Within r2SCAN, an In atom (with a share of the trapped electrons; neighbours O at 2.13, 2.17 and 2.25 Å; nearest metal In at 2.95 Å; 1.88 Å from the defect) at an O vacancy with one H 3.5 Å away (charge -1; as H on metal; the missing O was bonded to 3 In and 1 Zn; the metals nearest to the vacant site are In at 1.9 Å, In at 2.2 Å, In at 2.2 Å, In at 2.4 Å and Zn at 2.9 Å) in a-In–Ga–Zn–O with cation ratio In:Ga:Zn = 4:2:3 (remark: a learned potential made the glass; it may ionize in a larger cell; metals trap two of the electrons, and in HSE06 such forms are almost never as stable as charge +1) is found to have a sphere-projected s population difference for the same atom (defective minus defect-free) of 0.18.
A Mn_Ga center in zinc-blende GaSb (defect conc. 1E20/cm3, q = -1, 5 unpaired e⁻, excl. free-carrier scattering) was studied in r2SCAN + T-matrix and Boltzmann transport (remark: this method missed its lab check on dopants that give free carriers; the defect's scattering is probably a little low; leaves out scattering by the defect's spin or reorientation), where its avg. phonon-defect scattering rate (ΔIFC only, f = 0.5 THz) equals 0.082 ns⁻¹, its avg. phonon-defect scattering rate (ΔIFC only, f = 1 THz) equals 2.4 ns⁻¹, its avg. phonon-defect scattering rate (ΔIFC only, f = 1.5 THz) equals 42 ns⁻¹, its avg. phonon-defect scattering rate (ΔIFC only, f = 2 THz) equals 31 ns⁻¹ and its avg. phonon-defect scattering rate (ΔIFC only, f = 3 THz) equals 2.5 ns⁻¹.
Within r2SCAN+rVV10, a gain peak (mostly the antisymmetric C-H stretch of CH3 bonded to N; the lower in wavenumber of 2 such) in the infrared difference spectrum (after less before, reacting groups only, field normal to the surface, 20 cm-1 line width) of the step Ti(NMe2)4 → Ti(NMe2)3* + NMe2* on adsorbate-free Ru(0001) (simulation cell of 1.0 nm²) (remark: such values missed their lab check in r2SCAN+rVV10; the product may have lower forms) is found to have a harmonic wavenumber of 2964 cm^-1.
an extra He atom in amorphous WSi2 (mean over cells, without zero-point energy) was studied in RPBE on rescaled r2SCAN geometries (remark: not checked against measurements; a most stable site has a host atom moved to another place, and a lower one may have been missed; for H in metallic glasses such barriers are mostly above the measured ones; a learned potential made the glass), where its diffusion activation energy equals 2.47 eV.